Computed values

amorphous SiO2 with 4.1 OH per nm², reaction O-[C4H12NSi]* + Hf(NO3)4 → O-Hf(NO3)3* + [C4H12NSi]NO3 at a full inhibitor layer of bis(dimethylamino)dimethylsilane (bound by SiMe2(NMe2)2 + H* → SiC4H12N* + C2H7N; 2.1 per nm²), 1.45 nm² cell, gas at 10 Pa / transition-state theory on optB88-vdW//r2SCAN+rVV10 (remark: not checked against measurements; one patch of a glass that a learned potential made; the slab has a lower form; with estimated vibrations) / log10 of the net rate per site in s⁻¹ at 150 °C, ignoring competing reactions: -21.7 / log10 of the net rate per site in s⁻¹ at 250 °C, ignoring competing reactions: -18.0 / log10 of the net rate per site in s⁻¹ at 350 °C, ignoring competing reactions: -15.5
amorphous InGaZnO4, Ga atom (bonded to 5 O; 2.41 Å from the defect) at interstitial H (charge +1; as a hydroxyl; nearest metals Ga at 2.4 Å, In at 2.5 Å, In at 2.7 Å, In at 2.9 Å and In at 3.0 Å) / r2SCAN meta-GGA (remark: not checked against measurements; a learned potential made the glass; without the cell's charged background, about 0.2 eV higher per unit of positive charge; with the core hole its sign may differ) / Ga 1s binding energy shift without final-state effects, relative to the Ga average in the defect-free film: 0.32 eV / change in the atom's initial-state Ga 1s binding energy on introducing the defect: 0.20 eV